According to DFT-PBEsol, Zr5Bi [Cmmm] has a formation energy of -0.2 eV per atom.
According to SCAN, potassium monoxide (K<sub>2</sub>O) [R-3m, no. 166] has an electron effective mass of 0.44 electron masses.
According to HSE06+D3, Sr<sub>2</sub>SeI<sub>2</sub> [R-3m, no. 166] (on the lattice of Sr2TeI2) has a theoretical smallest direct gap of 4.126 eV, a shear modulus (Hill average) of 5.59 GPa, a Young's modulus (Hill average) of 13.17 GPa, an elastic constant C11 of 30.20 GPa, an elastic constant C12 of 5.06 GPa and an elastic constant C13 of 1.37 GPa.
According to MS-B86bl, Sc2MnRh3 [Cmmm] has a density of states within about 0.2 eV of the Fermi level of 0.310 states/eV per atom, a spin polarisation near the Fermi level of 26.69 % and a largest spin moment on one atom of 3.923 μB.
At the DFT-PBEsol level, IrV<sub>5</sub>Si<sub>2</sub> [P-4m2, no. 115] shows a density of states within about 0.2 eV of the Fermi level of 0.658 states/eV per atom, a shear modulus (Hill average) of 136.9 GPa, a Young's modulus (Hill average) of 344.0 GPa, an elastic constant C11 of 408.7 GPa, an elastic constant C12 of 157.7 GPa and an elastic constant C13 of 122.3 GPa.
According to HSE06+D3(BJ), V<sub>3</sub>TeSe<sub>5</sub> [Cm, no. 8] (remark: doubtful: it includes the strain energy of another functional's geometry) has a formation energy of -0.7 eV per atom.
According to HSEsol, CaAl2S4 [I422] (+1.6% uniaxial strain along [100]) (remark: doubtful) has a hole mass (harmonic mean over directions) of 1.041 m_e.
At the DFT-HSE06 level, ZnSnCl6 [R-3] shows a theoretical smallest direct gap of 3.190 eV.
At the TPSSh level, ordered In<sub>0.75</sub>Ga<sub>0.25</sub>S [Cm, no. 8] (-2% biaxial strain in the (100) plane) shows a theoretical smallest direct gap of 1.990 eV.
According to PBEsol+SOC, manganese perrhenate (MnRe<sub>2</sub>O<sub>8</sub>) [P-3m1, no. 164] (remark: not the ground state) has a theoretical band gap of 1.3 eV.
At the r²SCAN+D3(BJ) level, Zr2S3Se [Fmm2] (at 12 GPa) shows a density of states within about 0.2 eV of the Fermi level of 0.394 states/eV per atom.
According to r²SCAN+D3(BJ), ordered SnS<sub>0.5</sub>Se<sub>1.5</sub> [C2/m, no. 12] (C2/m order with 39% unlike pairs) has a formation energy of -0.4 eV per atom.
According to DD-r²SCANH, C<sub>10</sub>H<sub>34</sub>N<sub>4</sub>Na<sub>2</sub>O<sub>22</sub>P<sub>4</sub> [P-1, no. 2] has a theoretical smallest direct gap of 7.756 eV.
At the r²SCAN+D3(BJ) level, C12H24MnN6O2S4 [P21/c] (at 2 GPa) shows a lowest optical phonon at the zone centre (negative if imaginary) of 36.12 cm⁻¹.
According to DFT-r2SCAN, SnPbZnMgTe<sub>4</sub> [P2/m, no. 10] has a formation energy of -0.5 eV per atom.
At the PET-MAD-S 1.6 (machine-learned potential) level, Pd3In [Pm-3m] shows a longitudinal speed of sound in a polycrystal of 4.209 km/s, a transverse speed of sound in a polycrystal of 2.045 km/s and an elastic Debye temperature of 271.5 K.
At the rVV10 level, PdS<sub>2</sub>Br<sub>6</sub> [P-1, no. 2] (remark: doubtful) shows an electron effective mass of 1.31 electron masses.
At the DFT-r2SCAN level, Bi<sub>3</sub>Mg<sub>4</sub>Cs [P4/mmm, no. 123] shows a hole mass (harmonic mean over directions) of 0.737 m_e.
According to BEEF-vdW, Cd<sub>5</sub>Ir<sub>2</sub>Ba [Immm, no. 71] has a density of states within about 0.2 eV of the Fermi level of 0.452 states/eV per atom.
According to DFT-HSE06, ordered Ge<sub>0.75</sub>Sn<sub>0.25</sub>Se<sub>0.5</sub>Te<sub>0.5</sub> [P4mm, no. 99] (+1.6% uniaxial strain along [110]) has a theoretical smallest direct gap of 0.671 eV, an energy relative to the unstrained cell of 3.456 meV/atom and a uniaxial stress, positive in tension of 2.084 GPa.
At the MS-PBEl level, AlAuTi [P6<sub>3</sub>/mmc, no. 194] (+0.75% biaxial strain in the (10-10) plane) shows a theoretical band gap of 0.0 eV.
According to r²SCAN+D3(BJ), TiSeS<sub>4</sub> [P2/m, no. 10] has a bulk modulus of 40 GPa.
According to MS-B86bl, CoIrScGe [F-43m, no. 216] (at 15 GPa) has a volume of 13 Å³ per atom.
According to DFT-r2SCAN, Mo<sub>5</sub>WN<sub>3</sub> [P3m1, no. 156] (+2% biaxial strain in the (0001) plane) has a density of states within about 0.2 eV of the Fermi level of 0.582 states/eV per atom, an energy relative to the unstrained cell of 16.42 meV/atom and a mean in-plane stress, positive in tension of 10.38 GPa.
At the PET-MAD-S 1.6 (machine-learned potential) level, Ti8AgPdZn2 [I4/mmm] (+0.5% uniaxial strain along [001]) (remark: doubtful: it relaxed to a cell whose proportions differ from the given one's by over 8%) shows an energy relative to the unstrained cell of 0.099 meV/atom and a uniaxial stress, positive in tension of 0.257 GPa.
At the PET-OMAD-S (machine-learned potential) level, WTi<sub>3</sub>C<sub>2</sub>N<sub>2</sub> [R-3m, no. 166] shows a shear modulus (Hill average) of 165.6 GPa, a Young's modulus (Hill average) of 413.1 GPa, an elastic constant C11 of 481.3 GPa, an elastic constant C12 of 148.3 GPa, an elastic constant C13 of 186.4 GPa and an elastic constant C33 of 447.8 GPa.
At the DFT-PBEsol level, CsNaBi2Ti4O12 [Amm2] shows a volume of 14 Å³ per atom.
At the HISS level, CsScSe<sub>2</sub> [R-3m, no. 166] shows a theoretical smallest direct gap of 3.379 eV.
At the DFT-r2SCAN level, ZrBi<sub>2</sub>CaO<sub>6</sub> [R3, no. 146] (remark: doubtful) shows a hole mass (harmonic mean over directions) of 3.006 m_e.
According to DFT-PBEsol, Bi<sub>2</sub>NiO<sub>6</sub> [Pnnm, no. 58] has a density of states within about 0.4 eV of the Fermi level of 0.304 states/eV per atom.
According to SevenNet-0 (machine-learned potential), TlAu<sub>4</sub>Ca<sub>5</sub> [P4/mmm, no. 123] has a shear modulus (Hill average) of 14.48 GPa, a Young's modulus (Hill average) of 39.19 GPa, an elastic constant C11 of 65.16 GPa, an elastic constant C12 of 36.29 GPa, an elastic constant C13 of 35.88 GPa and an elastic constant C33 of 55.81 GPa.
At the HISS level, a sheet of HfSnTeS3 shows a theoretical band gap of 0.0 eV.